Calculated properties

compound	case	method	remark	thermodynamic transition level ε(0/-1) relative to the valence band maximum of amorphous Al2O3 [eV]	thermodynamic transition level ε(-1/-2) relative to the valence band maximum of amorphous Al2O3 [eV]
near-interfacial O_i defect in an a-Al2O3/a-SiO2 stack	amorphous SiO2 side of interface 2, depth 0.7 Å, bound to 1 Al and 1 Si in the +1 charge state, 1 Al and 1 Si in the -2 state	TASK	one site in one model; the defect moves or rebonds away from this site; its depth differs with its charge; the same calculation in HSE06 missed its lab check	0.92	1.35